{"compound": "ordered Ge0.25Sn0.75O", "space_group": "P4mm, tetragonal", "method": "DFT (LDA)", "harmonic average of the effective mass of holes over crystal directions [m_0]": 1.785}
{"compound": "monoclinic GaAlO3", "space_group": "C2/m, monoclinic", "system": "-3% biaxial strain in the (001) plane, other dimensions held", "method": "AM05", "harmonic average of the effective mass of holes over crystal directions [m_0]": 2.442}